Gd2Si2O7 (#14), neutral missing O atom (v_{O}) by r2SCAN meta-GGA → net moment change per monovacancy (ΔM_vac) 0.00 μ_B
BaCoIrAs2 (#129), neutral missing Ba atom (v_{Ba}) by r2SCAN meta-GGA → net moment change per monovacancy (ΔM_vac) 0.70 μ_B
Ba4Pt6O19 (#197), neutral missing O atom (v_{O}) by r2SCAN meta-GGA → net moment change per monovacancy (ΔM_vac) 0.30 μ_B
CsFeGe2O6 (I41/a), neutral O vacancy by r2SCAN+U → net moment change per monovacancy (ΔM_vac) 0.00 μ_B
CaLa2Pt3As3 (R-3c), neutral La vacancy by r2SCAN meta-GGA → net moment change per monovacancy (ΔM_vac) 0.00 μ_B
Ba6Bi3O2 (I4/mmm), neutral Ba vacancy by r2SCAN+rVV10 → net moment change per monovacancy (ΔM_vac) 0.00 μ_B
CsBa7Bi3Se3 (#146), neutral missing Se atom (v_{Se}) by r2SCAN+rVV10 → net moment change per monovacancy (ΔM_vac) 0.00 μ_B
SrCa3Hf4O12 (#161), neutral missing O atom (v_{O}) by r2SCAN meta-GGA → net moment change per monovacancy (ΔM_vac) 0.00 μ_B
Nb3AlC2 (#164), neutral missing Al atom (v_{Al}) by DFT-LDA → net moment change per monovacancy (ΔM_vac) 0.00 μ_B
Ti10Mo7Al47 (#47), neutral missing Mo atom (v_{Mo}) by r2SCAN meta-GGA → net moment change per monovacancy (ΔM_vac) 0.00 μ_B
Ag3SbSe4 (#121), neutral missing Ag atom (v_{Ag}) by r2SCAN+rVV10 → net moment change per monovacancy (ΔM_vac) 0.00 μ_B
MgPt(BO3)2 (R-3), neutral O vacancy by r2SCAN meta-GGA → net moment change per monovacancy (ΔM_vac) 0.00 μ_B